Calculated properties

Q: What does PBEsol+D3(BJ) give for a lanthanum sesquioxide(0001) slab (space group R-3c) (10.3 Å film) (remark: doubtful: it includes the strain energy of another functional's geometry)?
A: The surface energy σ is 1.54 J m⁻².

Q: What does WC give for Mg<sub>2</sub>HgZnS<sub>4</sub> (space group I-42m)?
A: The V/N is 22.3 A^3/atom.

Task: estimate the r²SCAN result for the (0001) surface of Fe2Co3 (space group R-3m) (8.1 Å film).
Answer: magnetic moment 2.32 Bohr magnetons per atom

Task: estimate the SevenNet-l3i5 (machine-learned potential) result for TiPdIn (space group P-62m).
Answer: c<sub>44</sub> 26.37 GPa, Hill-averaged Poisson ratio 0.424, polycrystalline longitudinal sound velocity 4.213 km s⁻¹, isotropic aggregate V<sub>S</sub> 1.532 km s⁻¹ and θ<sub>D</sub> from elastic constants 198.3 K